Simulation summary

Crystal & System & Theory & Remark & Result \\
\hline
H* on Ru(0001) with 5.9 pre-adsorbed CH$_{3}$* per nm² & 1.02 nm² of surface per periodic cell & rev-vdW-DF2 & - & d$_{min}$(H–Ru), adsorbate H to surface Ru 1.84 angstrom \\
SiH$_{3}$ on clean RuAl(110) & not dissociated, surface concentration 1.00E14 cm-2 & RPBE & partly dissociated, with a bond stretched by over 18%; at best metastable, as a reacted form is lower in r2SCAN+rVV10 & d$_{min}$(H_ads-Ru_surf) 1.71 angstrom \\